Computed values

According to r2SCAN ΔSCF on r2SCAN+rVV10 geometries, a Cl atom (in Cl2H2O2W; bonded to W; accepting an H bond from O) of the adsorbed product of the step O-WCl3(OH)* + H2O → O-WCl2(OH)2* + HCl (earlier: WCl5 binds at O-H and loses Cl as HCl, then H2O replaces the grafted group's Cl with OH, releasing HCl) on silanol-terminated SiO$_2$ (α-cristobalite, (101) face) with 4.9 single ≡Si–OH sites per nm² (adsorbate coverage of 0.61 per nm²) (remark: not checked against measurements; the product may have lower forms) has a Cl 2p3/2 binding energy shift relative to Cl bonded to H in gas-phase HCl of -3.16 eV, an initial-state term of ΔE$_B$(Cl 2p3/2) relative to Cl attached to H in HCl gas of -0.94 eV and a Cl 2p3/2 core-level shift minus its initial-state part, relative to Cl bonded to H in gas-phase HCl of -2.22 eV. According to PBEsol ΔSCF on r2SCAN+rVV10 geometries, a Cl atom (bonded to 3 Pt of the surface) of the adsorbed product of the step SiH2Cl2 → SiH2Cl* + Cl* on bare Pt(111) (coverage 0.94 per nm²) (remark: not checked against measurements; the program warned about the relaxation's electronic state; the product may have lower forms) has a ΔBE(Cl 2p3/2) vs. Cl bonded to Si in SiH$_2$Cl$_2$(g) (adsorbate-free surface work function Φ added) of -2.06 eV. At the HSE06 ΔSCF on r2SCAN+rVV10 geometries level, a Cl atom (bonded to Si, and to Hf of the surface) of intact adsorbed Si2Cl6 on clean monoclinic HfO$_2$(001) slab (adsorbate coverage of 0.95 per nm²) (remark: not checked against measurements; the surface is metastable, as it has a lower form; at best metastable, as a reacted form is lower) shows a Cl 2p3/2 binding energy shift relative to Cl bonded to Si in gas-phase Si$_2$Cl$_6$ of -1.24 eV. According to r2SCAN ΔSCF on r2SCAN+rVV10 geometries, a Cl atom (in Cl4W; bonded to W) of reacted WCl6 (split into Cl4W (on O and Ru) and 2 × Cl (on Ru)) on O-precovered Ru(0001) (0.25 ML, hcp sites, 2×2) (adsorbate coverage of 0.99 per nm²) (remark: not checked against measurements; other products may be lower) has a ΔBE(Cl 2p3/2) vs. Cl bonded to W in WCl$_6$(g) (adsorbate-free surface work function Φ added) of -2.69 eV, a Cl 2p3/2 BE shift, initial-state part (adsorbate-free surface WF added, reference: Cl bonded to W in gas-phase WCl$_6$) of -1.02 eV and an electronic relaxation part of the work-function-corrected chlorine 2p3/2 XPS shift vs. Cl attached to W in WCl$_6$ vapour (Φ of the adsorbate-free surface added) of -1.67 eV. According to PBEsol ΔSCF on r2SCAN+rVV10 geometries, a Cl atom (bonded to Mo, and to Si of the surface) of intact adsorbed MoO2Cl2 on clean p(2×2)-reconstructed Si$_{0.5}$Ge$_{0.5}$(100) surface with asymmetric dimers (adsorbate coverage of 0.82 per nm²) (remark: not checked against measurements; one random arrangement of the alloy; at best metastable, as a reacted form is lower; less sure, as electrons probably drifted into a level that the hole pulls down) has a Cl 2p3/2 binding energy shift relative to Cl bonded to Mo in gas-phase MoO$_2$Cl$_2$ of -2.13 eV. At the RPBE ΔSCF on r2SCAN+rVV10 geometries level, a Cl atom (bonded to Si, and to Rh of the surface; one of 3 alike) of intact adsorbed SiHCl3 on adsorbate-free Rh (111) facet (adsorbate coverage of 1.01 per nm²) (remark: not checked against measurements; at best metastable, as a reacted form is lower) shows a ΔBE(Cl 2p3/2) vs. Cl bonded to Si in SiHCl$_3$(g) (adsorbate-free surface work function Φ added) of -1.16 eV. According to PBEsol ΔSCF on r2SCAN+rVV10 geometries, a Cl atom (bonded to Ta, and to Al of the surface; Cl-Ta 2.62 Å, Cl-surface Al 2.19 Å) of intact adsorbed TaCl5 on a-Al$_2$O$_3$ (7.2 F/nm²) (adsorbate coverage of 0.90 per nm²) (remark: not checked against measurements; one small patch, and a learned potential made the glass; the surface is metastable, as it has a lower form; a bond of the surface opens) has a Cl 2p3/2 core-level shift vs. the mean of the 5 Cl atoms bonded to Ta in gas-phase TaCl$_5$ of 0.01 eV. At the r2SCAN ΔSCF on r2SCAN+rVV10 geometries level, a Cl atom (in Cl2HSi; bonded to Si; accepting an H bond from O; one of 2 alike) of reacted SiHCl3 (split into Cl2HSi (on O) and Cl (on La)) on hydroxyl-covered hexagonal La$_2$O$_3$(0001) bearing 10.0 OH groups per square nanometer (adsorbate coverage of 0.83 per nm²) (remark: not checked against measurements; one of several forms of this termination; the surface is metastable, as it has a lower form; other products may be lower; a little less sure, as it converged slowly) shows a Cl 2p3/2 binding energy shift relative to Cl bonded to Si in gas-phase SiHCl$_3$ of -2.59 eV and a Cl 2p3/2 core-level shift minus its initial-state part, relative to Cl bonded to Si in gas-phase SiHCl$_3$ of -1.09 eV. According to r2SCAN ΔSCF on r2SCAN+rVV10 geometries, a Cl atom (bonded to Mo; Cl-Mo 2.56 Å) of intact adsorbed MoO2Cl2 on NH$_2$/H-terminated GaN(10$\bar{1}$0) (one NH$_2$ on each top-layer Ga, one H on each top-layer N) (adsorbate coverage of 1.01 per nm²) (remark: not checked against measurements) has a Cl 2p3/2 binding energy shift relative to Cl bonded to Mo in gas-phase MoO$_2$Cl$_2$ of -4.46 eV, an initial-state term of ΔE$_B$(Cl 2p3/2) relative to Cl attached to Mo in MoO$_2$Cl$_2$ gas of -3.14 eV and a Cl 2p3/2 core-level shift minus its initial-state part, relative to Cl bonded to Mo in gas-phase MoO$_2$Cl$_2$ of -1.32 eV. At the PBEsol ΔSCF on r2SCAN+rVV10 geometries level, a Cl atom (bonded to Nb, and to Ir of the surface; one of 4 alike) of intact adsorbed NbCl5 on bare Ir(111) (coverage 0.98 per nm²) (remark: not checked against measurements) shows a ΔE$_B$(Cl 2p3/2) + Φ(adsorbate-free surface), relative to the average over 5 Cl bonded to Nb in gaseous NbCl$_5$ of -1.95 eV.